First-principles data

compound	case	method	remark	transition level above valence band of 4H-SiC (0/-1) [eV]	transition level below conduction band of 4H-SiC (0/-1) [eV]	transition level above valence band of amorphous SiO2 (0/-1) [eV]	transition level below conduction band of amorphous SiO2 (0/-1) [eV]	transition level above valence band of 4H-SiC (-1/-2) [eV]	transition level below conduction band of 4H-SiC (-1/-2) [eV]
C_Si near the SiO<sub>2</sub>/4H-SiC polar-face interfaces (model 3)	0.8 Å into the 4H-SiC from interface 1, the Si face, (0001), of 4H-SiC against SiO2, at a site bonded to 3 C + 1 O	HSE06	one site in one model; this method missed its lab check	2.38	0.75	4.90	2.57	3.01	0.12